crystal & space group & case & method & computed excess of a free layer's least direct gap over its band gap [eV] & depth of a free layer's highest filled level below the vacuum's [eV] & step in the vacuum level across a free layer [eV] & computed excess of a free layer's band gap over the crystal's [eV] & net moment of a free layer [μB per nm²] \\
\hline
Al(OH)$_{2}$F & P-1 & - & rev-vdW-DF2 & 0.09 & 7.06 & 0.00 & -0.12 & 0 \\
AsTeCl & P6$_{3}$mc & - & r2SCAN+rVV10 & 0.32 & 6.39 & 1.73 & 0.68 & 0 \\
NaCa3S2Br3 & P3m1 & - & r2SCAN+rVV10 & 0.27 & 6.15 & 3.64 & -1.48 & 0 \\
Y(OH)F$_{2}$·H$_{2}$O & Pnma & orbitals: F H O Y & r2SCAN+rVV10 & 0.00 & 7.40 & 0.00 & -1.31 & 0 \\
thallium monotelluride & R3m & - & r2SCAN+rVV10 & 0.08 & 5.65 & 0.00 & 0.96 & 0 \\
SrSnI$_{4}$ & C2/m & - & r2SCAN+rVV10 & 0.19 & 6.25 & 0.00 & 0.31 & 0 \\
lithium metaborate & Aem2 & - & r2SCAN+rVV10 & 0.03 & 6.65 & 0.00 & -0.38 & 0 \\
Mg$_{2}$SCl$_{2}$ & P-3m1 & orbitals: Cl Mg S & r2SCAN+rVV10 & 0.47 & 7.09 & 0.00 & 0.11 & 0 \\
Bi$_{2}$ZnTe$_{4}$ & R3m & - & r2SCAN+rVV10 & 0.00 & 5.50 & 1.20 & -0.04 & 0 \\
AlAsO3 & R-3 & - & r2SCAN+D4 & 0.44 & 6.14 & 0.00 & 0.96 & 0 \\
BC$_{2}$N & Pm & orbitals: B C N & r2SCAN+rVV10 & 0.00 & 4.97 & 0.00 & 0.87 & 0 \\
HfZr$_{2}$O$_{5}$Te & Pmmn & - & r2SCAN+rVV10 & 0.30 & 5.44 & 0.00 & 0.15 & 0 \\
LiCdI$_{3}$ & P3m1 & - & r2SCAN+rVV10 & 0.24 & 6.42 & 1.57 & -0.28 & 0 \\
AuSBr & P2$_{1}$/c & - & r2SCAN+D4 & 0.00 & 7.20 & 0.00 & -0.01 & 0 \\
BeBrF & C222$_{1}$ & - & r2SCAN+rVV10 & 0.00 & 7.62 & 0.00 & 0.36 & 0 \\
zirconium nitride chloride & R-3m & - & rev-vdW-DF2 & 0.21 & 6.86 & 0.00 & 0.16 & 0 \\